DFT results

| Crystal | Symmetry | Case | Functional | Result |
|---|---|---|---|---|
| Au5Ag | - | (10-10) film, about 9 Å thick ({11-20} on the underlying hexagonal axes) | rev-vdW-DF2 | D(E) averaged from about 0.2 eV below to about 0.2 eV above E_F 0.294 states/eV per atom |
| CsClF6 | R-3, No. 148 | neutral interstitial F, 24 atoms per supercell | PBEsol+D3 | total magnetic moment per cell 1 μ_B; highest spin moment of any atom 0.504 μ_B |
| Ti2Ge | P4/nmm, No. 129 | - | DFT-r2SCAN | ΔE_f -0.65 eV/atom |
| Si2CGe | Pmm2, No. 25 | neutral Ge vacancy (site 3 of 3), 48 atoms per supercell | DFT (LDA) | D(E) averaged from about 0.4 eV below to about 0.4 eV above E_F 0.134 states/eV per atom |